Calculated properties

Q: What does r2SCAN+rVV10 give for Mg3Cd2In6 (space group P-1)?
A: The net moment is 0.00 μB/atom.